Q: What does r2SCAN+rVV10 give for the etch step (*O)3Si(SH) + HCl(g) → (*O)3SiCl + H2S(g) (HCl replacing SH) on SiO2(101) surface in the α-cristobalite phase with a silanol number of 4.9 OH/nm² (single silanols) (lateral cell size: 1.63 nm²)?
A: The highest occupied level of the slab relative to the vacuum level before reaction is -7.30 eV, the lowest unoccupied orbital energy of the initial slab on the absolute vacuum scale is -1.63 eV, the highest occupied energy level of the slab relative to vacuum after the reaction step and removal of any gaseous product is -8.12 eV and the vacuum-aligned lowest unoccupied level of the product slab, free of gaseous products is -1.50 eV.

Q: What does r2SCAN+rVV10 give for the etch step (*Si)2(*SiH)SiF + HF(g) + H2O(g) → (*Si)(*SiH)SiF2 + *SiH + H2O(g) (HF breaking the Si-Si back bond, with H2O as the proton's relay; biaxially strained by +2%) on dimerized Si(100)-(2×1) with one terminal Si-H bond per dimer atom (lateral cell size: 1.23 nm²) (remark: its k-points omit Γ, so the gap may be too wide)?
A: The highest occupied level of the slab relative to the vacuum level before reaction is -5.61 eV, the lowest unoccupied orbital energy of the initial slab on the absolute vacuum scale is -4.00 eV, the highest occupied energy level of the slab relative to vacuum after the reaction step and removal of any gaseous product is -5.75 eV and the vacuum-aligned lowest unoccupied level of the product slab, free of gaseous products is -4.02 eV.